First-principles data

rev-vdW-DF2//r2SCAN+rVV10 gives the reaction PCl3 → PCl2* + Cl* on p(2×2) asymmetric-dimer structure of clean Ge(100) (1.28 nm² surface unit cell) (remark: r2SCAN+rVV10 missed its lab check on barriers; a lower path may exist) a barrier height measured from the adsorbed state of 0.18 eV and an energy of the transition state with respect to the separated reactants of -0.53 eV.
RPBE//r2SCAN+rVV10 predicts that the reaction Br* + H* → HBr(g) (recombinative desorption) at the two atoms of one dimer (Ge-Br and Ge-H) on otherwise clean Si(001)-2×1 (2.36 nm² cell) (remark: r2SCAN+rVV10 missed its lab check on barriers; no saddle was found) has a barrier height of 1.47 eV.
HSE06-D3(BJ)//r2SCAN+rVV10 predicts that the reaction Cl* + H* → HCl(g) (recombinative desorption) at the two atoms of one dimer (Si-Cl and Si-H) on Si(001)-2×1, otherwise covered with H, at −3.0% in-plane strain (surface cell area 2.22 nm²) (remark: r2SCAN+rVV10 missed its lab check on barriers; the saddle may be that of another motion) has a barrier height of 2.70 eV, an activation energy of the reverse reaction starting from the adsorbed products of 0.02 eV and a ΔE‡_overall, largest rise from any state to a subsequent one, desorption step included of 3.02 eV.
r2SCAN on r2SCAN+rVV10 geometries predicts that the reaction Hf-N + NH3 → Hf-NH2 + H-N of one molecule with one Hf-N bond in Hf2Si2O5N2 glass (one bond chosen as representative, 2.33 Å long, coordination 6 O + 1 N at the attacked Hf and 1 Si + 3 Hf at the leaving N, angles to the bond at that N 90°, 101°, 114°) (remark: barely checked against measurements; a learned potential made the glass; other bonds change too; probably about 0.2 eV too low, to judge by coupled cluster on molecules; the search is unsure in glasses with a metal; includes the molecule's move from another atom, where it may react more easily) has a reaction barrier measured from the molecule's most stable state beside the bond of 1.30 eV.
RPBE//r2SCAN+rVV10 predicts that the reaction SiH4(g) + H* → SiH3* + H2(g) (exchange with a surface group; the molecule's Si atom gives one of its own H atoms to the leaving group, and takes the surface's) at a surface Si atom at a step's edge on H-saturated 4H-SiC(000-1) with single-bilayer steps (surface cell area 2.62 nm²) (remark: not checked against measurements) has a ΔE‡ (from the adsorbed state) of 2.23 eV, an E_TS − E(separated reactants) of 2.35 eV, an activation energy of the reverse reaction starting from the adsorbed products of 1.83 eV and a ΔE‡_overall, largest rise from any state to a subsequent one, desorption step included of 2.35 eV.
HSE06-D3(BJ)//r2SCAN+rVV10 with a ωB97M-V cluster correction gives the etch step (*O)2SiF2 + SF4(g) → (*O)SiF3 + *OSF3 (SF4 breaking the Si-O back bond) on α-quartz SiO2(0001) with 9.7 geminal silanols per nm² (1.44 nm² cell) (remark: r2SCAN+rVV10 missed its lab check on barriers) a barrier height ΔE‡ above the adsorbed pre-reaction complex of 2.46 eV, an energy of the transition state with respect to the infinitely separated reactants of 1.97 eV and an E_a,rev of 0.36 eV.
HSE06-D3(BJ)//r2SCAN+rVV10 gives the reaction S (adatom) + Si (top layer) → S (top layer) + Si (adatom) (an adatom's exchange into the top layer) on clean Si(001)-2×1, strained by +1.5% in its plane (2.44 nm² cell) (remark: not checked against measurements; a bare dimer is flat rather than buckled in some state; a higher saddle may lie on the way; a structure isn't fully relaxed; its electronic state is in doubt; on this stretched face a flat dimer may be lower; the path was followed in a higher electronic state) a barrier height of 1.95 eV and an E_a,rev of 0.65 eV.
r2SCAN+rVV10 gives the reaction O-H* + Hf(NEtMe)4 → O-Hf(NEtMe)3* + HNEtMe (Hf(NEtMe)4 = tetrakis(ethylmethylamido)hafnium) at a full inhibitor layer of acetylacetone (enol) (bound by Hacac + OH* → C5H7O2* + H2O; 3.3 per nm²), less one molecule per cell, on amorphous HfO2 surface with an OH density of 6.7 nm⁻² (1.19 nm² surface unit cell) (remark: not checked against measurements; crowded by its periodic images; one patch of a glass that a learned potential made) a barrier height measured from the adsorbed state of 1.56 eV.